Task: estimate the r²SCAN+rVV10//rev-vdW-DF2 result for atomic H on CH2CHCH2-precovered (3.0 nm⁻²) Al/Rh-terminated RhAl(110) (A = 1.01 nm²) (remark: the same calculation in rev-vdW-DF2 missed its lab check on clean surfaces).
Answer: formation energy with H2(g) as the reference state -0.66 eV and change in adsorbate binding energy from the clean surface (positive = weakened, negative = strengthened) -0.06 eV

Task: estimate the LAK with a full core hole on r²SCAN geometries result for an O atom (neighbours Zn at 1.92 Å (which has 4 O), Zn at 1.97 Å (4 O), Zn at 2.00 Å (4 O), In at 2.32 Å (6 O)) in amorphous In-Ga-Zn-O (In:Ga:Zn = 5:1:3) (pristine, quenched model 5, 1 eV broadening, energies calibrated against the measured ZnO peak) (remark: such values missed their lab check; a learned potential made the glass).
Answer: O K-edge absorption onset at a cross section of 0.25 Mb 531.79 eV, O K-edge absorption centroid position in the 528–548 eV window 538.52 eV, O K-edge XANES peak energy (peak 1 of 3) 534.6 eV, position of the 2nd of 3 oxygen K-edge absorption peaks 540.4 eV and energy position of peak 3 of 3 in the O K-edge absorption spectrum 544.9 eV

Q: What does HISS give for a regular Si-Si bond with added O near the interface of SiO2 on relaxed Si0.25Ge0.75(001) (in the Si0.25Ge0.75, 0.7 Å away from interface 2) (remark: one site in one model; shallow levels aren't counted)?
A: The q (E_VBM ≤ EF ≤ E_CBM, Si0.25Ge0.75) is 0.00 e.

Task: estimate the PBEsol ΔSCF on r²SCAN geometries result for the Be(Si)-Ge(Si) complex in 4H-carborundum (4H polytype, charge -2, on the Si site with 4 C at 1.89 to 1.90 Å, atom: C with 2 Si at 1.83 Å, 1 Be at 1.87 Å and 1 Ge at 1.91 Å, 1.9 Å from the defect) (remark: such values missed their lab check).
Answer: ΔEB(C 1s) relative to the same site in the perfect lattice -1.58 eV and C 1s binding energy minus its site-averaged value in the defect-free lattice -1.55 eV

Q: What does rev-vdW-DF2 give for the transition state for diffusion of H into the Mo(100) surface (the most weakly bound atom of an adsorbed layer of 10.1 H atoms/nm² (8 per cell), with the others left on the surface, between its most stable site on the surface and that up to 2.15 Å deep) (remark: the saddle leads to a state with another adatom moved)?
A: The height of H relative to the top atomic plane of the clean surface is -1.02 Å, the shortest H–Mo distance is 1.80 Å, the nearest-neighbor H–H distance between this atom and the rest of the layer is 2.26 Å and the Bader effective charge of H is -0.49 e.

Task: estimate the r²SCAN result for Be-substituted BAs (F-43m, B-site dopant fraction 3.12%, dopant concentration 1.1×10²¹ cm⁻³) (periodic dopants in the neutral charge state, lattice vectors of the r2SCAN-relaxed undoped host) (remark: not checked against measurements).
Answer: change in the hole Fermi energy due to spin-orbit coupling (measured down from the valence band edge, rigid-band undoped host, same hole count) 0.064 eV

Q: What does r²SCAN give for migration of the boron interstitial in TiAlN2 (I41/amd) (kick-out path (B onto the N site, N ejected), top saddle of the three-dimensional diffusion network, B bonded to 2 N and 1 Al) (remark: rough, from a coarse k-mesh)?
A: The trace of the relaxation volume tensor is 12.1 Å3.

Task: estimate the ωB97M-V/SMD//B3LYP-D4 result for aqueous-phase rupture of the Si–H bond of SiF3-H by the OH⁻ anion, with the N(CH3)4⁺ cation (3 more waters included explicitly, 1 mol dm⁻³ etchant with its components already associated, proceeds associatively) (remark: this method missed its lab check; another path, with a much lower barrier, may be taken instead).
Answer: gas-phase electronic energy component of the Gibbs free energy of activation at 25 °C 162.6 kJ mol⁻¹, implicit solvation contribution to the free energy barrier at 25 °C -60.8 kJ mol⁻¹, ΔZPE term of the free-energy barrier ΔG‡ at 25 °C -8.7 kJ mol⁻¹, thermal enthalpy contribution to the Gibbs free energy of activation at 25 °C -6.9 kJ mol⁻¹ and activation entropy term −TΔS‡ at 25 °C 14.7 kJ mol⁻¹